Task: estimate the rSCAN result for Ga3PAsSb (space group Imm2).
Answer: hole conductivity effective mass (directional harmonic mean) 0.116 m_0

Task: estimate the DFT (PBEsol) result for CuPt-ordered GaAs0.5Sb0.5 (space group R3m).
Answer: mean atomic volume 25.6 Å³/atom

Q: What does HSE06 hybrid DFT give for MgCaPH (space group R-3m)?
A: The calculated energy band gap is 2.05 eV.

Q: What does r2SCAN meta-GGA give for LaSiAl3 (space group I4mm) (in the unit cell of LaGaAl3)?
A: The average nearest-neighbor distance ⟨d_NN⟩ is 2.732 Å and the mean distance d_avg of the 5 nearest atoms from the Si site is 2.615 Å.

Task: estimate the HSE06 hybrid DFT result for MnPt2 (space group Immm) (remark: not the ground state; without LO-TO splitting).
Answer: highest-frequency Γ mode without LO–TO splitting 207 1/cm

Q: What does r2SCAN meta-GGA give for WAl4 (space group I4/m)?
A: The crystallographic density D_x is 6.418 g cm⁻³, the average nearest-neighbor distance ⟨d_NN⟩ is 2.653 Å, the cell parameter a is 6.523 Å, the lattice constant c is 3.548 Å and the mean distance d_avg of the 12 nearest atoms from the W site is 2.773 Å.
In experiments on WAl4 (Cm), the density is 6.04 g/cm³ (X-ray).

Task: estimate the r2SCAN meta-GGA result for ordered InP0.75As0.25 (space group P3m1).
Answer: electron effective mass 0.06 m_0

Q: What does HSE06 hybrid DFT give for ilmenite-type magnesium metasilicate (+2.25% shear, axes [11-20] and [0001])?
A: The lowest zone-centre optic mode frequency (negative when imaginary) is 283.8 1/cm.

Task: estimate the OFR2 result for ordered Mg0.4Cd0.6S0.6Se0.4 (space group R3m) (+3% (0001) biaxial strain).
Answer: E_strain 11.42 meV per atom and average of the two in-plane principal stresses (tension taken as positive) 2.645 GPa

Task: estimate the r2SCAN meta-GGA result for HPbSI (space group C2/m).
Answer: calculated energy band gap 2.25 eV

Task: estimate the DFT (PBEsol) result for barium orthogermanate (space group Ama2) (in the unit cell of Sr2GeO4).
Answer: lowest zone-centre optic mode frequency (negative when imaginary) 46.90 1/cm, mean high-frequency relative permittivity 3.881 and direction-averaged n(0) 1.970
Experiment gives unstrained Ba2GeO4 (orthorhombic, Pnma) a refractive index of 1.83 (at 589 nm, least principal value).

Task: estimate the PET-OMat-S (machine-learned potential) result for kotulskite (PdTe) (space group P63/mmc) (+2.4% uniaxial strain along [1-100], other dimensions held).
Answer: E_strain 4.798 meV per atom and σ (uniaxial, tension positive) 2.869 GPa

Task: estimate the r2SCAN meta-GGA result for TaGaSrO5 (space group C2/c).
Answer: mean atomic volume 13.6 Å³/atom

Task: estimate the SevenNet-l3i5 (machine-learned potential) result for In4NP2Sb (space group P-4m2).
Answer: incompressibility 61 GPa

Q: What does DFT (PBEsol) give for ordered Mg0.5Cd0.5SiSb1.5P0.5 (space group P1)?
A: The incompressibility is 54 GPa.

Task: estimate the MACE-MPA-0 (machine-learned potential) result for Ga2NiCo (space group P4/mmm).
Answer: mean atomic volume 12.2 Å³/atom

Q: What does HSE06 hybrid DFT give for AlInMgO4 (space group R3m) (-1% axial strain in the [0001] direction)?
A: The calculated energy band gap is 4.35 eV.

Q: What does r2SCAN meta-GGA give for CuMoV2 (space group P4/mmm)?
A: The formation energy is 0.05 eV atom⁻¹.

Q: What does r2SCAN+rVV10 give for AlSiTe3 (space group C2/m)?
A: The electron effective mass is 0.44 m_0.

Task: estimate the DFT (PBEsol) result for Pb2SbBr (space group R-3m).
Answer: Voigt–Reuss–Hill shear modulus 18.79 GPa, Young's modulus (Voigt–Reuss–Hill average) 48.29 GPa, c11 67.17 GPa, c12 24.05 GPa, c13 28.48 GPa and c33 45.06 GPa

Task: estimate the r2SCAN meta-GGA result for Y3MgN (space group Pm-3m).
Answer: Drude plasma energy ħω_p averaged over directions 1.745 eV, orientationally averaged ρλ figure of merit 38.31 10⁻¹⁶ Ω m², Poisson's ratio (Voigt–Reuss–Hill average) 0.222, isotropic aggregate V_P 5.737 km s⁻¹, polycrystalline transverse sound velocity 3.428 km s⁻¹ and θ_D^el 395.8 K

Task: estimate the DFT (PBEsol) result for CsRbAu2Br2F4 (space group Cm) (remark: doubtful).
Answer: hole conductivity effective mass (directional harmonic mean) 3.069 m_0

Q: What does vdW-DF2 give for ordered Cd0.75Hg0.25Se0.5Te0.5 (space group P3m1) (remark: without LO-TO splitting)?
A: The highest-frequency Γ mode without LO–TO splitting is 164 1/cm.

Task: estimate the DFT-LDA result for defect chalcopyrite zinc aluminum telluride.
Answer: calculated smallest valence-to-conduction band gap at the same k-point 1.667 eV

Q: What does HISS give for ordered Ga0.8Al0.2As0.2Sb0.8 (space group R3m) (remark: doubtful)?
A: The calculated energy band gap is 0.34 eV.

Q: What does HSE12 give for magnesium nitride (space group P6_3/mmc)?
A: The calculated smallest valence-to-conduction band gap at the same k-point is 2.956 eV.
In experiments on Mg3N2 (anti-bixbyite, Ia-3), the band gap is 2.8 eV.

Task: estimate the mBJ result for TiSiC2 (space group P-4m2) (-1% uniaxial strain along [001]).
Answer: calculated energy band gap 1.05 eV

Task: estimate the DFT (PBEsol) result for Cu4PdSb (space group F-43m) (+3.38% shear, axes [001] and [110]).
Answer: lowest zone-centre optic mode frequency (negative when imaginary) 25.74 1/cm

Q: What does PBEsol+D3 give for InPS3Se (space group P1)?
A: The electron effective mass is 0.34 m_0.

Task: estimate the DFT-LDA result for NiCaBa (space group P2_1/m) (+2% axial strain in the [100] direction).
Answer: E_strain 0.801 meV per atom and σ (uniaxial, tension positive) 0.429 GPa

Q: What does DFT (PBEsol) give for Ba2Au2Zn (space group Immm) (on the lattice of Ba2Rh2Zn)?
A: The electron-phonon resistivity at 300 K is 39.6 micro-ohm cm.

Q: What does SevenNet-l3i5 (machine-learned potential) give for HgRh2Nb (space group I4/mmm) (remark: doubtful: it relaxed to a cell whose proportions differ from the given one's by over 8%)?
A: The incompressibility is 189 GPa.